## O interstitial in 1:4:1 (In:Ga:Zn) amorphous In-Ga-Zn oxide, at a site where it rests at charge 0 as a peroxide ion, with O bonded to Ga at 1.89 Å, In at 2.11 Å, and O bonded to Ga at 1.94 Å, Zn at 2.10 Å
HISS results
remark: a learned potential made the glass; not checked against measurements, and a related check on crystals missed; a single hole may be bound too weakly; one site in one model
transition level below conduction band (0/-1): 1.55 eV
transition level below conduction band (-1/-2): 1.88 eV
transition level above valence band (0/-1): 2.39 eV
transition level above valence band (-1/-2): 2.06 eV

## CH₃C(O)CHC(CH₂)O/Cu(111) adsorption system
rev-vdW-DF2 results
shortest bond from adsorbate C to surface Cu: 2.15 Å
shortest bond from adsorbate O to surface Cu: 2.04 Å
longest C-C bond length within the adsorbate: 1.51 Å
longest C-O bond length within the adsorbate: 1.33 Å